First-principles data

formula	case	method	remark	outward dipole change Δμ per cell (TS − initial surface) [e Å]
hydroxylated α-phase Al2O3(0001) at 15.3 bridging OH per nm²	reaction O-H* + Ta(OEt)5 → O-Ta(OEt)4* + EtOH (first ligand exchange), cell area 1.37 nm²	r2SCAN+rVV10	crowded by its periodic images	0.07